First-principles data

the gas-phase ligand exchange AlH2F + SiH4 → AlH3 + SiH3F by PBE0-D3(BJ)//ωB97X-D3(BJ) (remark: not checked against measurements) => enthalpy change from reactants to products at 298 K 65.4 kJ mol⁻¹
hydroxylated β-Ga2O3(010), with 5.8 terminal OH and 5.8 bridging OH per nm², etch step *Ga + *OH + HI(g) → *Ga-I + H2O(g) (HI turning OH into H2O), 1.37 nm² cell by rev-vdW-DF2//r2SCAN+rVV10 (remark: not checked against measurements; a barrierless path may exist; a higher saddle may lie on the way; the saddle covers only a later part of the step) => activation energy relative to the start of the reaction path 0.19 eV, barrier height relative to the separated reactants -0.89 eV
Al3Hf (I4/mmm), free-standing 0.7 nm thick (112) film, D022 structure, 3 atomic layers, 300 K, current along [1-10] by PBEsol + non-self-consistent spin-orbit coupling on rescaled r2SCAN geometries (remark: not checked against measurements) => width-normalized ballistic conductance 4.44 G₀/nm, area-specific ballistic conductance G$_{bal}$/A 0.489 ×10¹⁵ S/m², ratio of ballistic conductance per cross-sectional area to that of the bulk 1.07, conductivity normalised by its bulk value at the same constant τ 0.474
β-Si$_3$N$_4$(0001) slab with 6.0 F atoms and 6.0 NH groups per nm², one impact of a neutral 25 eV Ar atom, normal incidence, impact parameters 0.15 Å to H (0.7 Å above the surface) and 0.52 Å to N (0.2 Å below), slab at 0 K, depth measured from the topmost host atom, positive inward by r2SCAN molecular dynamics (remark: one trajectory, not a mean) => E$_{kin}$,slab(t = 40.6 fs) 7.47 eV, E$_{kin}$,slab(t = 74 fs) 5.05 eV, E$_{kin}$,slab(t = 102.5 fs) 5.41 eV, E$_{kin}$,slab(t = 123.4 fs) 6.54 eV, E$_{kin}$,slab(t = 161 fs) 6.85 eV, E$_{kin}$,slab(t = 178.7 fs) 6.63 eV
Ru(10-11) with subsurface interstitial H, 1.5 H nm⁻², minimum-energy site for 2.15 Å ≤ depth ≤ 4.3 Å by rev-vdW-DF2 => H local vibrational mode (LVM) frequency, lowest of three, host frozen 825 cm^-1, middle of the three vibrational frequencies of H (host atoms fixed) 938 cm^-1, largest of the three hydrogen vibration frequencies in the rigid-lattice approximation 966 cm^-1
charge-compensated Al-doped tetragonal Hf$_{0.25}$Zr$_{0.75}$O$_2$ (P42/nmc) with Al on 12.5% of cation sites and vacancies on 3.12% of O sites, zero stress, one Zr$_{21}$Hf$_7$Al$_4$O$_{62}$ special quasirandom structure (SQS) by HSE06 on r2SCAN+rVV10 geometries (remark: not checked against measurements; a more distorted form of the stress-free polar phase is lower; the tetragonal cell is distorted, and is tetragonal only on average) => energy of the highest filled state with respect to the polar Pca2_1 phase's, with the anions as the alignment reference -0.02 eV, E$_{CBM}$ − E$_{CBM}$(polar Pca21 phase), aligned at the anions 0.14 eV
α-quartz SiO2 (P3221), S on O's site next to Zr on Si's site, net spin 0 μB at charge +2 and 1 μB at charge +1, in a metastable form at charge +1 by DD-r2SCAN (remark: it has rearranged away from the named sites; a lower electronic state was found; one vibration describes it poorly; such values missed their lab check) => Huang-Rhys parameter for charge state +2, from the relaxed geometry of charge state +1 87, effective phonon energy ħΩ in charge state +2, along the +2/+1 configuration coordinate 35 meV, Huang-Rhys parameter for charge state +1, from the relaxed geometry of charge state +2 210, effective phonon energy ħΩ in charge state +1, along the +2/+1 configuration coordinate 18 meV
zinc oxide (ZnO), Cr$_{Zn}$ center, charge +1, spin 3/2, about Cs symmetry, nucleus: O with 1 Cr at 1.89 Å and 3 Zn at 2.04 Å, 1.89 Å from the atom with the most spin by HSE06 hybrid DFT => ¹⁷O HFC principal value A$_{ii}$ (lowest in magnitude) 0.07 MHz, ¹⁷O HFC principal value A$_{ii}$ (second largest in magnitude) -1.63 MHz, ¹⁷O HFC principal value A$_{ii}$ (greatest in magnitude) 8.21 MHz, core-polarization contribution to the ¹⁷O isotropic hyperfine coupling constant 0.43 MHz
cyclo[CH(CH$_3$)CH$_2$CH$_2$CH$_2$CH$_2$] adsorbate on Al-terminated D023-ZrAl$_3$(110) by optB88-vdW//rev-vdW-DF2 (remark: the same calculation in rev-vdW-DF2 missed its lab check) => binding energy to the surface (negative if bound) -0.58 eV, energy of formation from CH$_4$(g) and H$_2$(g) 3.44 eV
amorphous ternary oxide containing gallium and zinc in a mole ratio of 1 to 2, O atom (bonded to 3 Zn; 3.21 Å from the defect) at interstitial H (charge -1; as H on metal; nearest metals Zn at 1.6 Å, Ga at 2.9 Å, Zn at 3.0 Å, Zn at 3.2 Å and Ga at 3.4 Å) by r2SCAN meta-GGA (remark: not checked against measurements; a learned potential made the glass; usually not the lowest form at this charge; without the cell's charged background, about 0.2 eV higher per unit of positive charge; with the core hole its sign may differ) => initial-state O 1s binding energy relative to the average for oxygen in the defect-free film -0.57 eV, initial-state O 1s core-level binding energy shift relative to the same atom in the defect-free structure -0.32 eV
the Σ11 (332)[1-10] symmetric tilt grain boundary in rock-salt HfN by r2SCAN + Landauer transport (remark: this method missed its lab check on pure metals' clean boundaries; may depend on the cell's size; may not be converged) => resistance–area product (RA) 1.87 fΩ m², electron reflection coefficient R (mean) 68.8 %, Landauer G/A 0.3681 ×10¹⁵ S/m²
amorphous ternary oxide containing gallium and zinc in a mole ratio of 5 to 1, O atom (bonded to 3 Ga; 2.75 Å from the defect) at an O vacancy holding two H (charge +2; as one H on metal and a hydroxyl; the missing O was bonded to 3 Ga; nearest metals Ga at 1.6 Å, Ga at 2.6 Å, Ga at 3.0 Å, Ga at 3.3 Å and Ga at 3.3 Å) by LAK on r2SCAN geometries (remark: such values missed their lab check; a learned potential made the glass) => C_Q(¹⁷O) 5.92 MHz
aqueous-phase attack of the HF$_2$⁻ ion that cleaves the Si–N bond of SiF$_3$-NHSiH$_3$ (a cluster representing silicon nitride), microsolvated with 1 extra H2O, 1 mol·L⁻¹ etchant, associative (via adduct) by DLPNO-CCSD(T)/CBS//B3LYP-D4 plus ωB97M-V/SMD solvation (remark: this method missed its lab check; the vibrations don't confirm a saddle; with so few waters the separated reactants lie too high, so the etchant seems too reactive) => G$_{rel}$ of the 1st TS (forming Si–F bond, 25 °C, zero at separated reactants) 26.4 kJ mol⁻¹
amorphous SiOCN (hydrogen content 11 at.%, cell composition Si$_{40}$O$_{40}$N$_{18}$C$_{10}$H$_{14}$), reaction Si-C + H2S → Si-SH + H-C of one molecule with one Si-C bond, for a 1.88 Å Si–C bond picked as representative, Si environment 2 O + 1 N + 1 C, leaving C attached to 4 Si at 105°, 111° and 122° to the bond by r2SCAN+rVV10 (remark: the glass is a bond-switching model) => ΔZPE of the pre-reaction complex (vs. free molecule + bare glass) 0.08 eV, change in zero-point energy from the isolated gas molecule and empty glass to the transition state 0.01 eV, ZPE correction to ΔE$_{rxn}$ (relative to the separated gas molecule and glass) 0.19 eV
GaN(0001) with 75% of a monolayer of Cl, counted per top Ga atom, one impact of a neutral 15 eV Ar atom, normal incidence, b(Cl) = 1.42 Å and b(Ga) = 0.16 Å, with Cl 1.8 Å above and Ga 0.1 Å below the top, T$_s$ = 0 K, taken at maximum projectile force by r2SCAN+rVV10 on r2SCAN geometries (remark: not checked against measurements; one trajectory, not a mean) => potential energy relative to the slab at rest and the projectile at infinity 4.77 eV
niobium carbide (NbC) (#225), Bi diffusion by exchange with a vacancy, substitutional on the Nb site, paired with V_Nb by optB86b-vdW on r2SCAN geometries (remark: the same calculation in r2SCAN missed its lab check; an upper bound) => E$_a$ for diffusion at constant c$_v$ 3.40 eV
cubic yttrium oxide, Zn$_{Y}$ center, on Y bonded to 6 O at 2.28 Å on average, magnetization 3 μB per cell at charge +2 and 2 μB per cell at charge +1, not the lowest-energy form at charge +2 by HISS (remark: the same atoms are lower as another defect; such values missed their lab check) => relaxation energy in charge state +2, from the equilibrium geometry of charge state +1 1.03 eV, Huang-Rhys parameter for charge state +2, from the relaxed geometry of charge state +1 28, effective phonon energy ħΩ in charge state +2, along the +2/+1 configuration coordinate 31 meV, relaxation energy in charge state +1, from the equilibrium geometry of charge state +2 1.50 eV, Huang-Rhys parameter for charge state +1, from the relaxed geometry of charge state +2 38, effective phonon energy ħΩ in charge state +1, along the +2/+1 configuration coordinate 36 meV
Co(CO)$_4$_ads → Co(CO)$_3$_ads + CO_ads on the Co/Si-terminated (100) face of CoSi (areal density of preadsorbed Si = 13.7 nm⁻²), slab cell with a surface area of 1.17 nm² by optB88-vdW//rev-vdW-DF2 (remark: the same calculation in rev-vdW-DF2 missed its lab check on clean surfaces' barriers; the saddle has no imaginary mode on a rigid slab; the surface itself rearranges) => E$_{TS}$ relative to the gas-phase reactant -2.03 eV
polar orthorhombic HfO$_2$ doped with 3.12% Sr (cation-site basis) with both compensating (1.56%) and uncompensated (3.12%) vacancies on the O sites, zero stress, one Hf$_{31}$SrO$_{61}$ special quasirandom structure (SQS) by r2SCAN+rVV10 => effective coordination number of Sr 6.1, d$_{mean}$(Sr), bond length 2.433 Å, effective coordination number of Hf 6.4, d$_{mean}$(Hf), bond length 2.125 Å, effective coordination number of O 3.4, d$_{mean}$(O), bond length 2.127 Å
clean InAs(110) slab, etch step (*As)(*Br)InBr2 → the surface without it + InBr3(g) (InBr3 leaving; once the site has reacted with 3 Br2), 1.57 nm² slab cell by rev-vdW-DF2//r2SCAN+rVV10 (remark: not checked against measurements; a lower path may exist; no saddle was found) => barrier height 1.20 eV
monolayer GaInSeTe$_2$ in the α-In$_2$Se$_3$ structure (bottom to top: Te-Ga-Se-In-Te), reference: polar form with bottom tetrahedral metal, AbCaB configuration with both cations octahedral and the middle anion centred, at the polar form's lattice constant by DFT-LDA (remark: not checked against measurements; the gap closes away from the polar form, so it's sensitive to the k-mesh) => energy difference ΔE with respect to the polar phase 588.15 meV per 5-atom cell
tetragonal rutile tin dioxide, Pt$_{Sn}$ center by G0W0 from r2SCAN + r2SCAN relaxation energies (remark: spin-orbit coupling matters here, and is left out; less sure for a partly filled d or f shell; the host's gap may be too narrow; not converged with the cell's size; not checked against measurements) => (0/+1) CTL above the VBM 1.05 eV
cubic boron nitride, (V$_{N}$ + H$_{i}$) complex, charge +1, spin 1/2, about C3v symmetry, nucleus: B with 3 N at 1.49 to 1.51 Å, 1.98 Å from the atom with the most spin, mean of 3 alike by DD-PBE0 on HSE06 geometries => ¹¹B isotropic HFCC 43.9 MHz, axial part b of the boron-11 hyperfine tensor (where A∥ = a + 2b) 12.1 MHz, e²qQ/h for ¹¹B 2.86 MHz, net unpaired spin inside the atomic Voronoi polyhedron 0.155 electrons
hexagonal lanthanum oxide, (Hf$_{La}$ + O$_{i}$) complex, ground-state structure at each charge state q by r2SCAN meta-GGA (remark: one charge would lose its carrier to a band; not checked against measurements) => (+1/+2) CTL above the VBM -0.09 eV, ∂(ε(+2/+1) − E$_{VBM}$)/∂P -23 meV/GPa, d[E$_C$ − ε(+2/+1)]/dP 24 meV/GPa